Compound; Space group; System; Method; Result
lithium tungstate-IV; -; -; r2SCAN; "rms displacement of Li along the a axis at 298 K 0.133 Å; root mean square displacement (RMSD) of Li along the crystallographic b axis at 298 K 0.119 Å; rms thermal displacement of Li atoms parallel to c at 298 K 0.118 Å; rms displacement of W along the a axis at 298 K 0.084 Å; root mean square displacement (RMSD) of W along the crystallographic b axis at 298 K 0.078 Å; rms thermal displacement of W atoms parallel to c at 298 K 0.069 Å"
Ba4O3; #215; missing O atom; DD-RSH-CAM; "(0/1-) thermodynamic transition level above the valence band edge 0.29 eV; (0/1-) thermodynamic transition level below the conduction band edge 0.14 eV"